Simulation summary

Formula; Space group; Case; Functional; net magnetization [μB/atom]
Ti₂MnCdC; #139; at the lattice parameters of Sc₂MnCdC; PBEsol+SOC; 0.0